MnH12TeO9 (space group R3), under an applied pressure of 3 GPa by HSE06 -> theoretical bandgap 4.97 eV